We ran an independent-particle absorption spectrum (r²SCAN, shifted to G0W0's gap) on Mg5Zn2Se7 in P3m1 and found that its calculated blueshift of the optical absorption onset from the electronic band gap is 1.11 eV, its double refraction for 589 nm light is 0.153 and its n at 589 nm is 2.51.
When NaAgF₄ in #140 (gap: G0W0, wavelength: 193, thickness: 500) is calculated with an independent-particle absorption spectrum (r²SCAN, shifted to G0W0's gap), the calculated blueshift of the optical absorption onset from the electronic band gap is 0.29 eV, the n at 193 nm is 2.26 and the double refraction for 193 nm light is 0.306.
When TiVO3 in R-3 is calculated with r²SCAN+U, the calculated blueshift of the optical absorption onset from the electronic band gap is 0.20 eV, the double refraction for 589 nm light is 1.291 and the n at 589 nm is 1.84.
We ran r²SCAN+U on titanium(III) oxide (Ti₂O₃) in #71 (gap: own, wavelength: 390, thickness: 30) and found that its calculated blueshift of the optical absorption onset from the electronic band gap is 0.52 eV, its calculated EP at the smallest direct gap is 0.00 eV, its n at 390 nm is 2.73 and its double refraction for 390 nm light is 0.530.
We ran an independent-particle absorption spectrum (r²SCAN+rVV10, shifted to HSE06's gap) on SnNbO₄ in #8 and found that its calculated blueshift of the optical absorption onset from the electronic band gap is 0.42 eV, its double refraction for 589 nm light is 0.029 and its n at 589 nm is 2.51.
We ran an independent-particle absorption spectrum (r²SCAN+rVV10, shifted to HSE06's gap) on KSe2 in Cmc21 and found that its calculated blueshift of the optical absorption onset from the electronic band gap is 0.17 eV.
When Sr₂AgO₃ in #63 is calculated with an independent-particle absorption spectrum (r²SCAN, shifted to HSE06's gap), the calculated blueshift of the optical absorption onset from the electronic band gap is 0.04 eV, the double refraction for 589 nm light is 2.426 and the n at 589 nm is 3.81.
When Ge2SeS in P21/m is calculated with an independent-particle absorption spectrum (r²SCAN+D4, shifted to HSE06's gap), the calculated blueshift of the optical absorption onset from the electronic band gap is 0.25 eV, the double refraction for 589 nm light is 0.284 and the n at 589 nm is 4.12.